Simulation summary

the reactant complex of the gas-phase protolysis Ru(Me-amd)2(CO)2 + (CH3)3CNH2 → Ru((CH3)3CNH)(Me-amd)(CO)2 + HMe-amd (singlet; HMe-amd: N,N'-dimethylacetamidine, Me-amd: N,N'-dimethylacetamidinate) was studied in PBE0-D3(BJ)//ωB97X-D3(BJ) (remark: not checked against measurements), where its enthalpy change from the free reactants at 298 K equals -34.1 kJ/mol. the product complex of the gas-phase protolysis Ru(Me-amd)2(CO)2 + CH3CH(CH3)OH → Ru(CH3CH(CH3)O)(Me-amd)(CO)2 + HMe-amd (singlet; HMe-amd: N,N'-dimethylacetamidine, Me-amd: N,N'-dimethylacetamidinate) was studied in PBE0-D3(BJ)//ωB97X-D3(BJ) (remark: not checked against measurements), where its enthalpy change from the free reactants at 298 K equals -50.7 kJ/mol. the reactant complex of the gas-phase protolysis CoCl2 + (CH3)2NNH2 → Co(CH3N(CH3)NH)Cl + HCl (quartet) was studied in ωB97M-V//ωB97X-D3(BJ) (remark: not checked against measurements), where its enthalpy change from the free reactants at 298 K equals -132.8 kJ/mol. Within ωB97M-V//ωB97X-D3(BJ), the reactant complex of the gas-phase protolysis WOF4 + HN(CH3)2 → WO(N(CH3)2)F3 + HF (singlet) (remark: not checked against measurements) is found to have an enthalpy change from the free reactants at 298 K of -123.0 kJ/mol. Within PBE0-D3(BJ)//ωB97X-D3(BJ), the product complex of the gas-phase ligand exchange Sb(N(CH3)2)3 + BH3 → SbH(N(CH3)2)2 + BH2N(CH3)2 (singlet) (remark: not checked against measurements) is found to have an enthalpy change from the free reactants at 298 K of -230.9 kJ/mol. the product complex of the vapor-phase ligand redistribution Ni(CH2CHCH2)2 + GeH4 → NiH(CH2CHCH2) + GeH3CH2CHCH2 (singlet) was studied in PBE0-D3(BJ)//ωB97X-D3(BJ) (remark: not checked against measurements), where its enthalpy change from the free reactants at 298 K equals 1.2 kJ/mol. the product complex of the gas-phase protolysis ReF6 + H2O2 → Re(OOH)F5 + HF (doublet) was studied in ωB97M-V//ωB97X-D3(BJ) (remark: not checked against measurements; strong spin-orbit coupling is left out), where its enthalpy change from the free reactants at 298 K equals -62.6 kJ/mol. Within r²SCAN-D4//ωB97X-D3(BJ), the reactant complex (RC) of the protolysis W(NH2)3Cl3(g) + NH3(g) → W(NH2)4Cl2(g) + HCl(g) (singlet) (remark: not checked against measurements) is found to have an enthalpy change from the free reactants at 298 K of -26.5 kJ/mol. the Hf(CH3O)3(HCHO)···OH complex in the exit channel of the gas-phase abstraction reaction between Hf(CH3O)4 and atomic oxygen (triplet) was studied in PBE0-D3(BJ)//ωB97X-D3(BJ) (remark: not checked against measurements), where its enthalpy change from the free reactants at 298 K equals -113.1 kJ/mol. Within PW6B95-D3(BJ)//ωB97X-D3(BJ), the reactant complex (RC) of the protolysis SiBr(OH)3(g) + H2O(g) → Si(OH)4(g) + HBr(g) (singlet) (remark: not checked against measurements) is found to have an enthalpy change from the free reactants at 298 K of -26.4 kJ/mol. Within ωB97M-V//ωB97X-D3(BJ), the reactant complex of the gas-phase abstraction RuCl2(CO)3 + CH3 → RuCl(CO)3 + CH3Cl (doublet) (remark: not checked against measurements) is found to have an enthalpy change from the free reactants at 298 K of -92.2 kJ/mol. the complex between the products Ru(OOH)F4 and HF of the gas-phase RuF5 + H2O2 protolysis (quartet) was studied in ωB97M-V//ωB97X-D3(BJ) (remark: not checked against measurements), where its enthalpy change from the free reactants at 298 K equals -132.6 kJ/mol. Within PW6B95-D3(BJ)//ωB97X-D3(BJ), the reactant complex of the gas-phase oxidative addition RhCl3 + CH3CH2I → Rh(C2H5)Cl3I (singlet) (remark: not checked against measurements; a ground state's spin is unsure) is found to have an enthalpy change from the free reactants at 298 K of -87.6 kJ/mol. Within PBE0-D3(BJ)//ωB97X-D3(BJ), the reactant complex of the gas-phase protolysis Al(CH3)2Cl + PH3 → Al(CH3)(PH2)Cl + CH4 (singlet) (remark: not checked against measurements) is found to have an enthalpy change from the free reactants at 298 K of -55.9 kJ/mol. the pre-reactive complex in the gas-phase reaction of In(CH3)3 with (CH3)3CNH2 forming In((CH3)3CNH)(CH3)2 and CH4 (singlet) was studied in PBE0-D3(BJ)//ωB97X-D3(BJ) (remark: not checked against measurements), where its enthalpy change from the free reactants at 298 K equals -72.4 kJ/mol. the reactant complex of the gas-phase ligand exchange Co(tmeda)Cl2 + Al(CH3)3 → Co(tmeda)(CH3)Cl + Al(CH3)2Cl (quartet; tmeda: tetramethylethylenediamine) was studied in r²SCAN-D4//ωB97X-D3(BJ) (remark: not checked against measurements), where its enthalpy change from the free reactants at 298 K equals -72.7 kJ/mol.